Calculated properties

Σ3 (112)[1-10] symmetric tilt CSL boundary in CsCl-type RhAl with Al substituted by Cl, substituting for Al 1.3 Å from the boundary plane, one solute atom per 0.87 nm² | r2SCAN (remark: not checked against measurements) | E_seg vs. substitutional solute in bulk RhAl (E_seg < 0: segregation favored) -1.05 eV